First-principles data

At the r2SCAN level, Hf3O3N2 (#36) shows a static permittivity of 16. According to r2SCAN, ZnInGaSeS3 (P1) has a static permittivity of 9. At the r²SCAN+U and HSE06 level, Ba2MnO3 (C2/c) shows a static permittivity of 18. At the r2SCAN level, VAgOF4 (#14) shows a static permittivity of 8. According to r2SCAN, Al2InN3 (#36) has a static permittivity of 10. According to r²SCAN and HSE06, GaGd3O6 (#36) has a static permittivity of 14. As measured, Gd0.3Ga0.1O0.6 (alloy) has a static permittivity of 20.8 (film, stack on GaAs including 1 nm Ga2O3 template layer, quasi-static C-V). At the r2SCAN level, thenardite-type Cd2SiO4 shows a static permittivity of 11. According to r2SCAN, AlGaO3 (#155) has a static permittivity of 12. According to r²SCAN and r²SCAN+rVV10, InCaBr3 (#63) has a static permittivity of 18. At the r²SCAN+U+rVV10 and HSE06 level, C4H6NiO6 (#14) shows a static permittivity of 4. According to r²SCAN and r²SCAN+rVV10, hexagonal In2ZnS4 (#186) has a static permittivity of 12. According to r2SCAN, Al2RuTi (#216) has a static permittivity of 55. At the r2SCAN level, RbSbBrF3 (#2) shows a static permittivity of 8. According to r2SCAN, AlSmO3 perovskite has a static permittivity of 19. As measured, it has a static permittivity of 19. At the r²SCAN and r²SCAN+rVV10 level, ordered CdGe0.5Si0.5As2 (#82) shows a static permittivity of 15. According to r2SCAN, Sr2BN2F (#62) has a static permittivity of 10. According to r2SCAN, Mg3Hf2ZrN6 (C2/m) has a static permittivity of 45. According to r2SCAN, SrGeOS (#57) has a static permittivity of 10. According to r²SCAN and r²SCAN+rVV10, Hg3Se2Cl2 (I213) has a static permittivity of 14. At the r²SCAN and r²SCAN+rVV10 level, ZnSeO3·H2O (#14) shows a static permittivity of 7. According to r²SCAN+U and HSE06, KCrS2O8 (#147) has a static permittivity of 6. According to r2SCAN, AgCuAl2O4 (P-6m2) has a static permittivity of 10. According to r²SCAN+U and HSE06, rhombohedral CoZrF6 (R-3) has a static permittivity of 6. At the r2SCAN level, Sr2NBr (#166) shows a static permittivity of 14. At the r²SCAN and r²SCAN+rVV10 level, Bi2Ca2Sr2Se (#139) shows a static permittivity of 41. According to r²SCAN and r²SCAN+rVV10, PdSeO3 (P21/m) has a static permittivity of 7. At the r2SCAN level, ordered MgSe0.75S0.25 (#221) shows a static permittivity of 20. According to r2SCAN, AgCuAl2S4 (I-42m) has a static permittivity of 8. At the r²SCAN+U and HSE06 level, MnPtF6 (R-3) shows a static permittivity of 5. At the r2SCAN level, MgB2C2 (#64) shows a static permittivity of 13. At the r²SCAN+U and HSE06 level, Cr2La2SrO7 (#139) shows a static permittivity of 22. At the r²SCAN+U and HSE06 level, CrCaP2O7 (#2) shows a static permittivity of 8.